Within PET-OMat-S+D3(BJ) (machine-learned potential), a free-standing 2D crystal of TaReS4 [#6] (3 layers thick) is found to have a cleavage energy E_cl of 0.55 J/m^2.